DFT results

* zinc-blende Si0.5Ge0.5, H interstitial adjacent to a C atom occupying a Si lattice site (H_i–C_Si), an ordered alloy, charge 0, C3v symmetry, local vibrational mode: the 3rd highest of 4, 2-fold degenerate: HSE06 at r2SCAN's lattice harmonic wavenumber (64-site cell, one k-point) 579 cm-1